Ni3Si2 in Fdd2, no. 43 by DFT (r2SCAN) => 3d-projected electron count per Ni site in the occupied bands 8.9, occupied Ni 3d band centre relative to EF -2.83 eV, 3p-projected electron count per Si site in the occupied bands 3.0, occupied Si 3p band centre relative to EF -5.77 eV
La6YTe8 in Fm-3m by r2SCAN+rVV10 => 5p-projected electron count per Te site in the occupied bands 4.4, occupied Te 5p band centre relative to EF -3.76 eV
LiK3As2O7 in C222_1, no. 20 by DFT (r2SCAN) => 2p-projected electron count per O site in the occupied bands 5.1, normalized first moment of the occupied O 2p projected density of states about the VBM -1.61 eV
Mg2Ca3Sb4 in C2/m, no. 12 by r2SCAN+rVV10 => 5s-projected electron count per Sb site in the occupied bands 1.8, occupied Sb 5s band centre relative to EF -8.97 eV, 5p-projected electron count per Sb site in the occupied bands 4.7, occupied Sb 5p band centre relative to EF -2.07 eV